First-principles data

cubic RhSc₃O₆ in Ia3̄, no. 206
functional: r²SCAN
shear elastic modulus: 74 GPa
modulus of elasticity: 198 GPa

orthorhombic TaHfN₃ in Pnma, no. 62
functional: HSE
calculated Eg^dir: 0.54 eV
calculated E_gap with SO coupling: 0.56 eV
crystallographic density Dx: 12.69 g/cm³
energy above the convex hull of competing phases: 72 meV/atom

orthorhombic Sn₇ScO₁₆ in Immm, no. 71, (100) facet
functional: r²SCAN
work function Φ: 7.91 eV

stannite-type CdCu₂SiTe₄
functional: HSE
formation energy from the elements: -0.31 eV per atom

Ag2In2TeS3 in C2, neutral S vacancy, S-rich
functional: r²SCAN+rVV10
formation energy: 1.90 eV

tetragonal Zr₅Se₄ in I4/m, no. 87
functional: r²SCAN
calculated band gap: 0.00 eV

monoclinic SnCu₈Sr₇O₁₆ in Cm, no. 8
functional: r²SCAN+U
crystallographic density Dx: 5.90 g/cm³
density of states at the Fermi energy: 0.078 per eV per atom

tetragonal Ir₁₆Hf₁₅YbLa₈ in P4̄m2, no. 115
functional: r²SCAN
crystallographic density Dx: 12.97 g/cm³
energy above the convex hull of competing phases: 13 meV/atom
E_coh: 6.95 eV per atom
density of states at the Fermi energy: 0.88 per eV per atom

orthorhombic Pd₂Ta in Immm, no. 71, (001) facet
functional: r²SCAN
work function Φ: 4.76 eV

cubic BeHg₃Te₄ in P4̄3m, no. 215
functional: the study of doping limits (r²SCAN+rVV10, against HSE06's band edges)
n-type Fermi-level limit below EC: 0.11 eV
p-type doping limit relative to the valence band maximum: -0.43 eV

InGaAl2O6 in C2/m
functional: r²SCAN+rVV10
shear elastic modulus: 75 GPa
modulus of elasticity: 194 GPa

rhombohedral FeSb₂Se₄ in R3̄m, no. 166
functional: r²SCAN+rVV10
formation energy from the elements: -0.24 eV per atom